Computed values

Within PBEsol, trigonal Zr2S [P-3m1, no. 164] is found to have a volume of 19.7 Å^3/atom.

orthorhombic CaCu2GaGe [Imm2, no. 44] was studied in HSE06 (remark: doubtful: it includes the strain energy of another functional's geometry), where its formation energy from the elements equals -0.32 eV/atom.

Within PBEsol, rhombohedral RhCoPt2 [R-3m, no. 166] is found to have a magnetization M of 0.55 μ_B/atom.

Within optB88-vdW, orthorhombic TiCo5(100) [Cmmm, no. 65] (d_slab = 5.2 Å) (remark: doubtful: it includes the strain energy of another functional's geometry) is found to have a surface energy of 3.03 J m⁻².

The (100) surface of Ag2S [P212121] (8.8 Å film) was studied in HISS, where its calculated energy gap equals 2.66 eV. When bulk Ag2S (P21/c) is measured, the band gap is 1.1 eV (approximate).

A cobalt-on-copper substitution (Co(Cu)) in T′-phase lanthanum copper oxide (sublattice concentration 1/5) was studied in r²SCAN, where its lattice parameter a equals 3.998 angstrom, its lattice constant c equals 12.60 angstrom, its mean distance between the dopant and its 4 nearest neighbours equals 1.917 angstrom and its relative change in mean atomic volume equals 0.201 %.

Within r²SCAN, the (110) surface of TiNiZnIn [F-43m] (6.6 Å film) is found to have an E_vac − E_F of 4.55 eV.

Within r²SCAN, a neutral oxygen vacancy (V(O)) (6-fold site) in tetragonal BaNi2Sn2O7 [I4/mmm, no. 139] (24-atom supercell) (remark: not the ground state) is found to have a mean density of states in a window of roughly ±0.4 eV centred on E_F of 0.007 states/eV per atom, a total magnetization of the cell of 8.001 μB and a maximum site-projected spin moment of 1.686 μB.

Within PBEsol, a neutral zinc vacancy (V(Zn)) (next to 4 Cu, 2 Rh and 6 Zn) in monoclinic RhCu2Zn5 [C2/m, no. 12] (relative to the pure elements, supercell of 32 atoms) is found to have a defect formation enthalpy ΔH_f of 1.19 eV.

Within TASK, the (11-20) surface of CsTlTe [P3m1] (14.9 Å film) is found to have an E_vac − E_CBM of 0.75 eV.

Within MACE-MPA-0 (machine-learned potential), a neutral nitrogen vacancy (V(N)) (next to 3 Sc and 3 Ti) in rhombohedral Sc5Ti3N8 [R-3m, no. 166] (relative to the pure elements, supercell of 32 atoms) is found to have a defect formation enthalpy ΔH_f of 3.81 eV.

A neutral magnesium vacancy (V(Mg)) (next to 6 Mg, 2 Y and 4 Zn) in monoclinic Mg7YZn5 [Cm, no. 8] (26-atom supercell) was studied in HSE06, where its mean density of states in a window of roughly ±0.4 eV centred on E_F equals 0.331 states/eV per atom.

Within HSE12, GaAl7N8 [Fmm2] is found to have a calculated largest eigenvalue gap in the neighborhood of the Fermi level of 4.745 eV and a calculated HOMO-LUMO gap of 4.745 eV.

Within HSE06, the (110) surface of Zr5Fe4Rh [P4/mmm] (8.9 Å film) (remark: doubtful) is found to have an E_vac − E_F of 4.07 eV.

orthorhombic MgZn3Si2O8 [Imm2, no. 44] was studied in DD-r2SCANH, where its calculated largest eigenvalue gap in the neighborhood of the Fermi level equals 5.836 eV and its calculated HOMO-LUMO gap equals 5.836 eV.

Within r2SCAN+rVV10, tetragonal W3MoCr2(101) [P4/mmm, no. 123] (d_slab = 11.6 Å) (remark: doubtful: a missing or small moment may come from starting with too little spin, or none) is found to have a surface energy of 4.11 J m⁻².

Within MACE-MPA-0 (machine-learned potential), Pb5CdS6 [C2/m] is found to have a volume of 26.2 Å^3/atom.

Within HSE06, the (001) surface of Ru2Co3 [Immm] (12.6 Å film) (remark: doubtful: the run may have ended in a false, metastable or unconverged electronic or spin state) is found to have an E_vac − E_F of 3.99 eV.

Within r2SCAN+D3(BJ), a two-dimensional structure of trigonal Nb2Se3 [P3m1, no. 156] (number of layers: 1) is found to have a mean density of states in a window of roughly ±0.2 eV centred on E_F of 0.452 states/eV per atom.

Within HSE06, monoclinic Pd8SbSe2(110) [C2/m, no. 12] (d_slab = 7.7 Å) is found to have an E_vac − E_F of 4.78 eV.

Within PBEsol, a chlorine-on-fluorine substitution (Cl(F)) (site 1 of 3) in monoclinic CaTiF5 [C2/c, no. 15] (sublattice concentration 1/20) is found to have a total magnetization of the cell of 4 μB and a maximum site-projected spin moment of 0.726 μB.

A neutral copper vacancy (V(Cu)) in hexagonal CaY2Cu6 [P6/mmm, no. 191] (relative to the pure elements, supercell of 27 atoms) was studied in PBEsol, where its defect formation enthalpy ΔH_f equals 0.77 eV.

A bismuth-on-selenium substitution (Bi(Se)) (site 3 of 4) in triclinic Ga8Te3Se4S [P1, no. 1] (sublattice concentration 1/8) was studied in rVV10, where its substitutional energy equals 1.78 eV.

hexagonal MnNiSn [P63/mmc, no. 194] was studied in HSE06, where its mean density of states in a window of roughly ±0.2 eV centred on E_F equals 0.273 states/eV per atom, its spin polarisation near the Fermi level equals -4.39 % and its maximum site-projected spin moment equals 4.238 μB.

Within PET-OMAD-S (machine-learned potential), a neutral calcium vacancy (V(Ca)) in rhombohedral CaMgSc2Zn4 [R-3m, no. 166] (relative to the pure elements, supercell of 32 atoms) is found to have a defect formation enthalpy ΔH_f of 1.38 eV.

Within HISS+SOC, monoclinic HgGeSe(100) [P21/m, no. 11] (d_slab = 3.9 Å) is found to have a calculated energy gap of 1.62 eV.

Within HSE06, a lead-on-scandium substitution (Pb(Sc)) (5-fold site) in rhombohedral Sc2Zn2O5 [R3m, no. 160] (sublattice concentration 1/8) (remark: doubtful) is found to have a calculated largest eigenvalue gap in the neighborhood of the Fermi level of 1.260 eV.

tetragonal Ba2IrGaN [P4/mmm, no. 123] was studied in HSE12s, where its mean density of states in a window of roughly ±0.4 eV centred on E_F equals 0.522 states/eV per atom.

Within r²SCAN, a neutral iridium vacancy (V(Ir)) in tetragonal IrPt [P4/nmm, no. 129] (32-atom supercell) is found to have a mean density of states in a window of roughly ±0.4 eV centred on E_F of 1.030 states/eV per atom.

RhNi4Cu15 [P4/mmm] was studied in MACE-MPA-0 (machine-learned potential), where its elastic modulus C44 equals 92.92 GPa and its ν_H equals 0.329.

Within LDA, In substituting for Hf in Hf4Co7Ge6 [Im-3m] (1 in 8) (remark: doubtful: it includes the strain energy of another functional's geometry) is found to have a substitutional energy of 2.68 eV.

The (100) surface of Pt4Ni5 [I4/mmm] (7.8 Å film) was studied in HSE06 (remark: doubtful: the cells may be in different spin or electronic states, so their differences needn't come from the stated change), where its magnetization M equals 0.77 μ_B/atom.